{"formula": "SiMeCl3 adsorbed on amorphous SiO2 with 4.1 OH per nm²", "case": "coverage 0.69 per nm², intact", "xc": "ωB97M-V//r2SCAN+rVV10", "remark": "the same calculation in r2SCAN+rVV10 missed its lab check; one small patch, and a learned potential made the glass; the surface is metastable, as it has a lower form", "adsorption energy (negative if bound) [eV]": -0.74}
{"formula": "CHCOH adsorbed on the Ru(0001) surface", "xc": "r2SCAN+rVV10//rev-vdW-DF2", "remark": "the same calculation in rev-vdW-DF2 missed its lab check", "adsorption energy (negative if bound) [eV]": -3.97, "formation energy (against CH4(g), H2O(g) and H2(g)) [eV]": 2.02}
{"formula": "SiH2I2/Si(111):H, with each top-layer Si bonded to a single H", "case": "coverage 0.87 per nm², intact", "xc": "ωB97M-V//r2SCAN+rVV10", "remark": "not checked against measurements", "adsorption energy (negative if bound) [eV]": -0.41}
{"formula": "B(NMe2)3 adsorbed on hydroxylated α-Al2O3(0001), with 15.3 bridging OH per nm²", "case": "coverage 0.73 per nm², intact", "xc": "ωB97M-V//r2SCAN+rVV10", "remark": "not checked against measurements", "adsorption energy (negative if bound) [eV]": -0.84}
{"formula": "iPrOH adsorbed on bare Cu(111)", "case": "coverage 1.14 per nm², intact", "xc": "r2SCAN+rVV10", "remark": "this method missed its lab check", "adsorption energy (negative if bound) [eV]": -0.71}
{"formula": "HfBr4(ads) on a-HfO2, OH site density 6.7 /nm²", "case": "coverage 0.84 per nm², intact", "xc": "ωB97M-V//r2SCAN+rVV10", "remark": "not checked against measurements; one small patch, and a learned potential made the glass", "adsorption energy (negative if bound) [eV]": -3.07}
{"formula": "tBuNH2 adsorbed on bare TiN(100)", "case": "coverage 0.86 per nm², intact", "xc": "rev-vdW-DF2", "remark": "the same calculation in r2SCAN+rVV10 missed its lab check", "adsorption energy (negative if bound) [eV]": -1.07}
{"formula": "(CH3)3CNH2 adsorbed on the Mo(321) surface", "xc": "RPBE//rev-vdW-DF2", "remark": "the same calculation in rev-vdW-DF2 missed its lab check", "adsorption energy (negative if bound) [eV]": -0.61, "formation energy (against CH4(g), NH3(g) and H2(g)) [eV]": 2.71}